First-principles data

- substrate-free HfO$_{2}$ film 4 cation layers thick, cut parallel to the (111) plane of the non-polar Pbcn crystal, indices defined for lattice constants 4.9, 5.7, 5.2 Å, nothing adsorbed: r²SCAN+rVV10 (remark: the same calculation in HSE06 missed its lab check; it may have no barrier to the lower form; only metastable; the k-mesh can miss a band edge) IP (bulk VBM, average of both sides) 7.85 eV
- isolated slab with 6 metal-atom layers built from bulk P42/nmc ZrO$_{2}$ in the (001) orientation, indexed with a = 3.6 Å, b = 3.6 Å, c = 5.2 Å, coverage of 2 NH$_{3}$ per 26 Å² on each surface: one-shot HSE06 on r²SCAN+rVV10 orbitals and geometries (remark: this method missed its lab check; it may have no barrier to the lower form; sensitive to the arrangement of H; only metastable; the k-mesh can miss a band edge) IP (bulk VBM, average of both sides) 5.22 eV
- freestanding (-111)-oriented monoclinic Hf$_{0.5}$Zr$_{0.5}$O$_{2}$ (P21/c) thin film with a thickness of 8 cation layers, layered order with Hf and Zr each on every other plane, no surface passivation: one-shot HSE06 on r²SCAN+rVV10 orbitals and geometries (remark: this method missed its lab check; the k-mesh can miss a band edge) ionization energy from the bulk VBM at the surface with the higher vacuum level 7.97 eV, bulk-referenced ionization potential on the side with the lower vacuum level 7.94 eV